First-principles data

Ge-Ge bond cleavage in GeH(OH)2-GeH3 (a cluster model of germanium) by OH⁻ in aqueous solution, extra explicit waters: 3, etchant: 1 M, mechanism: associative by ωB97M-V/SMD//B3LYP-D4 (remark: this method missed its lab check; the change with temperature is unreliable; ωB97M-V's barriers for Ge and SiGe are far above those from measured etch rates) => maximum Gibbs energy rise from the reactants or any minimum to a later transition state at 80 °C 86.3 kJ/mol, common logarithm of the transition-state theory (TST) rate per bond per second in 1 molar etchant at 80 °C 0.1
aqueous Si etch reaction in which water assisted by the F⁻ ion splits the Si-Si bond of the model cluster Si(SiH3)(OH)2-SiH3, extra explicit waters: 3, etchant: 1 M, mechanism: associative by ωB97M-V/SMD//B3LYP-D4 (remark: this method missed its lab check; the change with temperature is unreliable) => maximum Gibbs energy rise from the reactants or any minimum to a later transition state at 80 °C 81.9 kJ/mol, common logarithm of the transition-state theory (TST) rate per bond per second in 1 molar etchant at 80 °C 0.8
Zn–O cleavage by H3PO4(aq) in Zn(OH)(H2O)2–OSn(OH)3 (In, Ga, Zn or Sn oxide model cluster, e.g. for IGZO or ITO), 1 M etchant, 3 more waters treated explicitly, bond from the metal to the incoming group forms first by ωB97M-V/SMD//B3LYP-D4 (remark: this method missed its lab check; the change with temperature is unreliable; the metal has fewer neighbors than in many solids, so may react far more easily than its film; the metal may hold too few waters; ωB97M-V's barriers on metals are below measured ones; forms with a further bridge, which can be much lower, were left out) => maximum Gibbs energy rise from the reactants or any minimum to a later transition state at 80 °C 14.8 kJ/mol, common logarithm of the transition-state theory (TST) rate per bond per second in 1 molar etchant at 80 °C 10.7, maximum Gibbs energy rise from the reactants or any minimum to a later transition state at 160 °C 16.1 kJ/mol, common logarithm of the transition-state theory (TST) rate per bond per second in 1 molar etchant at 160 °C 11.0
aqueous cleavage of the Si-Si bond of SiH3-SiH3 (a cluster model of silicon) by HF2⁻ with NH4⁺, 3 additional explicit water molecules, 1 M preassociated etchant, associative pathway by ωB97M-V/SMD//B3LYP-D4 (remark: this method missed its lab check; the change with temperature is unreliable) => maximum Gibbs energy rise from the reactants or any minimum to a later transition state at 80 °C 110.4 kJ/mol, log10 of the Eyring rate constant per bond (s⁻¹) at 80 °C and 1 M preassociated etchant -3.5
aqueous cleavage of the Si-O bond of Si(OH)-O at a bridgehead of the cage Si(OSiH2O)3SiH (a cluster model of SiO2) by OH⁻, extra explicit waters: 3, etchant: 1 M, mechanism: associative by ωB97M-V/SMD//B3LYP-D4 (remark: this method missed its lab check; the change with temperature is unreliable) => maximum Gibbs energy rise from the reactants or any minimum to a later transition state at 80 °C 64.4 kJ/mol, common logarithm of the transition-state theory (TST) rate per bond per second in 1 molar etchant at 80 °C 3.3
the aqueous cleavage of the B-O bond of B(OH)2-OSi(OH)3 (a cluster model of borosilicate glass) by H2PO4⁻, 3 further explicit waters, etchant at 1 mol/L, associative path by ωB97M-V/SMD//B3LYP-D4 (remark: this method missed its lab check; the change with temperature is unreliable) => maximum Gibbs energy rise from the reactants or any minimum to a later transition state at 80 °C 45.3 kJ/mol, common logarithm of the transition-state theory (TST) rate per bond per second in 1 molar etchant at 80 °C 6.2, maximum Gibbs energy rise from the reactants or any minimum to a later transition state at 160 °C 62.9 kJ/mol, common logarithm of the transition-state theory (TST) rate per bond per second in 1 molar etchant at 160 °C 5.4
Mo-O scission by HO2⁻(aq) (no O-O scission in the anion, MoO3 modeled as the cluster MoO2(OH)-OMoO2OH), 1 M etchant, 3 more waters treated explicitly, bond from the metal to the incoming group forms first by ωB97M-V/SMD//B3LYP-D4 (remark: this method missed its lab check; the change with temperature is unreliable; the vibrations don't confirm a saddle; the metal has fewer neighbors than in many solids, so may react far more easily than its film; the metal may hold too few waters; ωB97M-V's barriers on metals are below measured ones; forms with a further bridge, which can be much lower, were left out) => maximum Gibbs energy rise from the reactants or any minimum to a later transition state at 80 °C 49.8 kJ/mol, common logarithm of the transition-state theory (TST) rate per bond per second in 1 molar etchant at 80 °C 5.5
the aqueous cleavage of the Zr-O bond of Zr(OH)3-OZr(OH)3 (a cluster model of ZrO2) by H2PO4⁻, 3 further explicit waters, etchant at 1 mol/L, a path on which the metal first binds the new group by ωB97M-V/SMD//B3LYP-D4 (remark: this method missed its lab check; the change with temperature is unreliable; the metal has fewer neighbors than in many solids, so may react far more easily than its film; the metal may hold too few waters; ωB97M-V's barriers on metals are below measured ones; forms with a further bridge, which can be much lower, were left out) => maximum Gibbs energy rise from the reactants or any minimum to a later transition state at 80 °C 55.0 kJ/mol, common logarithm of the transition-state theory (TST) rate per bond per second in 1 molar etchant at 80 °C 4.7, maximum Gibbs energy rise from the reactants or any minimum to a later transition state at 160 °C 56.7 kJ/mol, common logarithm of the transition-state theory (TST) rate per bond per second in 1 molar etchant at 160 °C 6.1
the aqueous cleavage of the Ge-Si bond of GeH2(SiH3)-SiH3 (a cluster model of SiGe) by F⁻, 3 further explicit waters, etchant at 1 mol/L, direct path with no adduct by ωB97M-V/SMD//B3LYP-D4 (remark: this method missed its lab check; the change with temperature is unreliable; ωB97M-V's barriers for Ge and SiGe are far above those from measured etch rates) => maximum Gibbs energy rise from the reactants or any minimum to a later transition state at 80 °C 178.2 kJ/mol, common logarithm of the transition-state theory (TST) rate per bond per second in 1 molar etchant at 80 °C -13.5
aqueous cleavage of the Ge-N bond of Ge(OH)3-NHGeH3 (a cluster model of germanium oxynitride) by H3PO4, extra explicit waters: 3, etchant: 1 M, mechanism: associative by ωB97M-V/SMD//B3LYP-D4 (remark: this method missed its lab check; the change with temperature is unreliable) => maximum Gibbs energy rise from the reactants or any minimum to a later transition state at 80 °C 44.4 kJ/mol, common logarithm of the transition-state theory (TST) rate per bond per second in 1 molar etchant at 80 °C 6.3, maximum Gibbs energy rise from the reactants or any minimum to a later transition state at 160 °C 45.0 kJ/mol, common logarithm of the transition-state theory (TST) rate per bond per second in 1 molar etchant at 160 °C 7.5
the aqueous cleavage of the Ta-O bond of TaO(OH)2-OTaO(OH)2 (a cluster model of Ta2O5) by water, 3 further explicit waters, in pure water, hydrolysis by ωB97M-V/SMD//B3LYP-D4 (remark: this method missed its lab check; the change with temperature is unreliable; the metal has fewer neighbors than in many solids, so may react far more easily than its film; the metal may hold too few waters; ωB97M-V's barriers on metals are below measured ones; forms with a further bridge, which can be much lower, were left out) => maximum Gibbs energy rise from the reactants or any minimum to a later transition state at 80 °C 62.6 kJ/mol, log10 of the Eyring rate constant per bond (s⁻¹) in pure water at 80 °C 3.6, maximum Gibbs energy rise from the reactants or any minimum to a later transition state at 160 °C 63.1 kJ/mol, log10 of the Eyring rate constant per bond (s⁻¹) in pure water at 160 °C 5.4
aqueous Si–N bond hydrolysis in the silicon nitride model cluster Si(NHSiH3)2(NH2)-NH2 with assistance from H2PO4⁻, extra explicit waters: 3, etchant: 1 M, mechanism: associative by ωB97M-V/SMD//B3LYP-D4 (remark: this method missed its lab check; the change with temperature is unreliable; ωB97M-V's Si-N barriers are far below those from measured etch rates) => maximum Gibbs energy rise from the reactants or any minimum to a later transition state at 80 °C 51.2 kJ/mol, common logarithm of the transition-state theory (TST) rate per bond per second in 1 molar etchant at 80 °C 5.3, maximum Gibbs energy rise from the reactants or any minimum to a later transition state at 160 °C 60.9 kJ/mol, common logarithm of the transition-state theory (TST) rate per bond per second in 1 molar etchant at 160 °C 5.6